1. Pr2MnZrO6 (P21/c): r²SCAN+U (remark: without scattering by spins) BTE-calculated LTC along the a axis at room temperature using r2SCAN+U 3.48 W/(m·K), κ_lat,b (300 K, BTE, r²SCAN+U) 2.84 W/(m·K), r²SCAN+U Boltzmann transport lattice thermal conductivity κ_lat along [001] at room temperature 3.04 W/(m·K), r2SCAN+U Boltzmann-transport lattice thermal conductivity κl along the highest-κ direction at room temperature 3.48 W/(m·K), average lattice thermal conductivity of the isotopically pure crystal at room temperature (BTE, r2SCAN+U) 3.08 W/(m·K)
2. Ca3MgFe2(CO3)6 (P-1): r²SCAN+U (remark: without scattering by spins) BTE-calculated LTC along the a axis at room temperature using r2SCAN+U 4.21 W/(m·K), κ_lat,b (300 K, BTE, r²SCAN+U) 4.14 W/(m·K), r²SCAN+U Boltzmann transport lattice thermal conductivity κ_lat along [001] at room temperature 3.37 W/(m·K), r2SCAN+U Boltzmann-transport lattice thermal conductivity κl along the highest-κ direction at room temperature 4.29 W/(m·K), average lattice thermal conductivity of the isotopically pure crystal at room temperature (BTE, r2SCAN+U) 3.86 W/(m·K)
3. BaCu3O4 (Cmmm): r²SCAN+U (remark: without scattering by spins) BTE-calculated LTC along the a axis at room temperature using r2SCAN+U 7.08 W/(m·K), κ_lat,b (300 K, BTE, r²SCAN+U) 6.74 W/(m·K), r²SCAN+U Boltzmann transport lattice thermal conductivity κ_lat along [001] at room temperature 2.83 W/(m·K), r2SCAN+U Boltzmann-transport lattice thermal conductivity κl along the highest-κ direction at room temperature 7.08 W/(m·K), average lattice thermal conductivity of the isotopically pure crystal at room temperature (BTE, r2SCAN+U) 5.58 W/(m·K)
4. Cr5(PO4)4 (P-1): r²SCAN+U (remark: without scattering by spins) BTE-calculated LTC along the a axis at room temperature using r2SCAN+U 3.68 W/(m·K), κ_lat,b (300 K, BTE, r²SCAN+U) 3.69 W/(m·K), r²SCAN+U Boltzmann transport lattice thermal conductivity κ_lat along [001] at room temperature 3.17 W/(m·K), r2SCAN+U Boltzmann-transport lattice thermal conductivity κl along the highest-κ direction at room temperature 4.11 W/(m·K), average lattice thermal conductivity of the isotopically pure crystal at room temperature (BTE, r2SCAN+U) 3.61 W/(m·K)